ordered In1.5Ga0.5O3 (R-3, rhombohedral) by r²SCAN -> formation energy -1.89 eV/atom
AgZn2BO4 (I-42m) by HSE06 with spin-orbit coupling where it matters, at 300 K -> valence-band DOS effective mass md* from HSE06 3.27 m_e